DFT results

When NbCu5 [F-43m] is calculated with r2SCAN+SOC (remark: doubtful: it includes the strain energy of another functional's geometry), the enthalpy of formation is 0.1 eV/atom. When Cs2MgI2Br2 [I4/mmm] is calculated with PBEsol, the enthalpy of formation is -1.7 eV/atom. When C2BrNO [P-1] is calculated with WC (remark: doubtful: it includes the strain energy of another functional's geometry), the enthalpy of formation is 0.0 eV/atom. We ran RPA@r2SCAN on TaNi2Si2 [I4/mmm] and found that its enthalpy of formation is -0.4 eV/atom.